an orthorhombic TaYB4(010) slab (space group Pbam, orthorhombic) was studied in r²SCAN, where its E_surf equals 2.58 J m-2.

Within r²SCAN, an orthorhombic CuPtNiFe(100) slab (space group Pmmm, orthorhombic) is found to have an E_surf of 2.15 J m-2.

Within r²SCAN, a cubic Rh6Sc2B(110) slab (space group Fm-3m, cubic) is found to have an E_surf of 2.37 J m-2.

Within r²SCAN, a tetragonal Cu2SiTe3(101) slab (space group P4_2/mnm, tetragonal) is found to have an E_surf of 0.28 J m-2.

Within r²SCAN+U, the (140) surface of TlFeO3 (space group Pnma) is found to have an E_surf of 1.10 J m-2.

Within r²SCAN+D4, the (010) surface of LaBiTe5 (space group Cmcm) is found to have an E_surf of 0.18 J m-2.

a monoclinic Be5LiNOF12(11-1) slab (space group C2, monoclinic) was studied in r²SCAN+D3 (remark: may be polar), where its E_surf equals 0.26 J m-2.

Within r²SCAN+rVV10, a half-Heusler BiCoHf(110) slab (space group F-43m, cubic) (spin-unpolarized) is found to have an E_surf of 1.88 J m-2.

Within r²SCAN, a triclinic Al4MgTe7(001) slab (space group P1, triclinic) is found to have an E_surf of 0.37 J m-2.

an orthorhombic SnMgAsP(102) slab (space group I2_12_12_1, orthorhombic) was studied in r²SCAN+rVV10, where its E_surf equals 0.85 J m-2.

a cubic Cr4AlNaO8(100) slab (space group F-43m, cubic) was studied in r²SCAN+U (remark: may be polar), where its E_surf equals 1.30 J m-2.

Within r²SCAN, the (001) surface of NaCu5V2S8 (space group P-42m) is found to have an E_surf of 0.15 J m-2.

Within r²SCAN, a monoclinic Te7Se2(001) slab (space group P2/c, monoclinic) is found to have an E_surf of 0.06 J m-2.

a rhombohedral Bi3TlTe2I6(01-15) slab (space group R-3m, rhombohedral) was studied in r²SCAN+rVV10, where its E_surf equals 0.21 J m-2.

a monoclinic SnTi3O8(101) slab (space group P2/m, monoclinic) was studied in r²SCAN, where its E_surf equals 0.58 J m-2.

a cubic RuZrTe(111) slab (space group F-43m, cubic) was studied in r²SCAN (remark: may be polar), where its E_surf equals 1.59 J m-2.

a tetragonal Ta2Mn3O8(100) slab (space group I4_1/a, tetragonal) was studied in r²SCAN+U (remark: perhaps lowered by a distortion), where its E_surf equals 0.93 J m-2.

The (110) surface of (BF3)(CF4)2(ClO2F) (space group P1) was studied in r²SCAN+rVV10, where its E_surf equals 0.10 J m-2.

Within r²SCAN, a monoclinic Co2BeN2(10-2) slab (space group Pm, monoclinic) (remark: may be polar) is found to have an E_surf of 1.19 J m-2.

Within r²SCAN, a tetragonal In7ZnAg2(103) slab (space group I4/mmm, tetragonal) is found to have an E_surf of 0.44 J m-2.

a monoclinic Al8Sc3Ge(401) slab (space group C2/m, monoclinic) was studied in r²SCAN, where its E_surf equals 1.13 J m-2.

a trigonal GaIrZrMg(11-21) slab (space group P-3, trigonal) was studied in r²SCAN, where its E_surf equals 1.39 J m-2.

Within r²SCAN, a B2 GaCo(110) slab (space group Pm-3m, cubic) is found to have an E_surf of 1.60 J m-2.

Within r²SCAN, a rhombohedral Ga2In6Sr3BaGe15(2-1-13) slab (space group R3, rhombohedral) (remark: perhaps lowered by a distortion) is found to have an E_surf of 0.69 J m-2.